Formula & Space group & Functional & Result \\
\hline
In$_{2}$O$_{5}$Ra$_{2}$ & No. 46 & r²SCAN & n-type DOS effective mass 0.23 m₀; N$_{c}$ at 300 K 2.7e+18 cm⁻³; energy separation between the two lowest conduction bands 2.62 eV; m$_{h}$* 0.78 m₀; m$_{h}$* (DOS) 1.9 m₀; effective density of states in the valence band at 300 K 6.4e+19 cm⁻³ \\
Bi$_{3}$K$_{5}$Sn & No. 14 & r²SCAN+rVV10 & n-type DOS effective mass 0.10 m₀; N$_{c}$ at 300 K 8.3e+17 cm⁻³; energy separation between the two lowest conduction bands 0.50 eV; m$_{h}$* 0.55 m₀; m$_{h}$* (DOS) 0.89 m₀; effective density of states in the valence band at 300 K 2.1e+19 cm⁻³ \\
Cs3NbSe4 & Pnma & r²SCAN+rVV10 & n-type DOS effective mass 2.4 m₀; N$_{c}$ at 300 K 9.2e+19 cm⁻³; energy separation between the two lowest conduction bands 0.00 eV; m$_{h}$* 5.7 m₀; m$_{h}$* (DOS) 5.5 m₀; effective density of states in the valence band at 300 K 3.3e+20 cm⁻³ \\
Cl$_{2}$I$_{2}$PdTl$_{2}$ & No. 25 & r²SCAN+rVV10 & n-type DOS effective mass 0.92 m₀; N$_{c}$ at 300 K 2.2e+19 cm⁻³; energy separation between the two lowest conduction bands 2.75 eV; m$_{h}$* 0.66 m₀; m$_{h}$* (DOS) 0.60 m₀; effective density of states in the valence band at 300 K 1.2e+19 cm⁻³ \\
KGaPH & P3m1 & r²SCAN & n-type DOS effective mass 0.21 m₀; N$_{c}$ at 300 K 2.4e+18 cm⁻³; energy separation between the two lowest conduction bands 1.69 eV; m$_{h}$* 0.67 m₀; m$_{h}$* (DOS) 2.5 m₀; effective density of states in the valence band at 300 K 1e+20 cm⁻³ \\
Cr$_{5}$CsSe$_{8}$ & No. 12 & r²SCAN & n-type DOS effective mass 1.8 m₀; N$_{c}$ at 300 K 5.8e+19 cm⁻³; ΔE to next CB (same spin) 0.18 eV; energy of the opposite-spin conduction band minimum above the CBM 0.79 eV; m$_{h}$* 1.6 m₀; m$_{h}$* (DOS) 2.3 m₀ \\
Br$_{7}$CsK$_{2}$Sn$_{2}$ & No. 44 & r²SCAN+rVV10 & n-type DOS effective mass 1.3 m₀; N$_{c}$ at 300 K 3.8e+19 cm⁻³; energy separation between the two lowest conduction bands 0.29 eV; m$_{h}$* 0.53 m₀; m$_{h}$* (DOS) 1.3 m₀; effective density of states in the valence band at 300 K 3.8e+19 cm⁻³ \\
C3H9SBr & P21/m & r²SCAN+rVV10 & n-type DOS effective mass 1.7 m₀; N$_{c}$ at 300 K 5.4e+19 cm⁻³; energy separation between the two lowest conduction bands 0.18 eV; m$_{h}$* 6.8 m₀; m$_{h}$* (DOS) 8.3 m₀; effective density of states in the valence band at 300 K 6e+20 cm⁻³ \\
AgCl$_{6}$RbRu & No. 5 & r²SCAN+rVV10 & n-type DOS effective mass 3.3 m₀; N$_{c}$ at 300 K 1.5e+20 cm⁻³; ΔE to next CB (same spin) 0.01 eV; energy of the opposite-spin conduction band minimum above the CBM 1.42 eV; m$_{h}$* 3.2 m₀; m$_{h}$* (DOS) 2.7 m₀ \\
GaLa$_{3}$O$_{6}$ & No. 36 & r²SCAN & n-type DOS effective mass 0.68 m₀; N$_{c}$ at 300 K 1.4e+19 cm⁻³; energy separation between the two lowest conduction bands 0.55 eV; m$_{h}$* 4.7 m₀; m$_{h}$* (DOS) 8.0 m₀; effective density of states in the valence band at 300 K 5.7e+20 cm⁻³ \\
Ni$_{2}$RbS$_{3}$ & No. 166 & r²SCAN & n-type DOS effective mass 1.3 m₀; N$_{c}$ at 300 K 3.6e+19 cm⁻³; energy separation between the two lowest conduction bands 0.53 eV; m$_{h}$* 9.8 m₀; m$_{h}$* (DOS) 22 m₀; effective density of states in the valence band at 300 K 2.6e+21 cm⁻³ \\
AgCuSe$_{3}$Zr & No. 11 & r²SCAN & n-type DOS effective mass 0.93 m₀; N$_{c}$ at 300 K 2.3e+19 cm⁻³; energy separation between the two lowest conduction bands 0.18 eV; m$_{h}$* 0.46 m₀; m$_{h}$* (DOS) 0.88 m₀; effective density of states in the valence band at 300 K 2.1e+19 cm⁻³ \\
K$_{4}$O$_{4}$Pb & No. 2 & r²SCAN & n-type DOS effective mass 0.57 m₀; N$_{c}$ at 300 K 1.1e+19 cm⁻³; energy separation between the two lowest conduction bands 0.98 eV; m$_{h}$* 26 m₀; m$_{h}$* (DOS) 19 m₀; effective density of states in the valence band at 300 K 2e+21 cm⁻³ \\
Cl$_{5}$Cs$_{3}$I$_{2}$Pb$_{2}$ & No. 139 & r²SCAN+rVV10 & n-type DOS effective mass 0.84 m₀; N$_{c}$ at 300 K 1.9e+19 cm⁻³; energy separation between the two lowest conduction bands 0.00 eV; m$_{h}$* 0.48 m₀; m$_{h}$* (DOS) 0.92 m₀; effective density of states in the valence band at 300 K 2.2e+19 cm⁻³ \\
C$_{15}$H$_{14}$INO & No. 4 & r²SCAN+rVV10 & n-type DOS effective mass 7.1 m₀; N$_{c}$ at 300 K 4.8e+20 cm⁻³; energy separation between the two lowest conduction bands 0.00 eV; m$_{h}$* 26 m₀; m$_{h}$* (DOS) 18 m₀; effective density of states in the valence band at 300 K 1.9e+21 cm⁻³ \\
AlO$_{4}$Rb$_{2}$Tl & No. 82 & r²SCAN & n-type DOS effective mass 0.51 m₀; N$_{c}$ at 300 K 9.2e+18 cm⁻³; energy separation between the two lowest conduction bands 3.94 eV; m$_{h}$* 10 m₀; m$_{h}$* (DOS) 20 m₀; effective density of states in the valence band at 300 K 2.3e+21 cm⁻³ \\